Computed values

At the OFR2 level, Hf4Bi3Sb5 in Fmm2 shows an energy relative to the composition-weighted average of HfSb2 and HfBi2 in their P4/nmm forms of 2.158 meV/atom.
At the hybrid DFT (HSE06) level, Hf4Bi5Sb3 in Fmm2 shows an energy relative to the composition-weighted average of HfSb2 and HfBi2 in their P4/nmm forms of 4.683 meV/atom.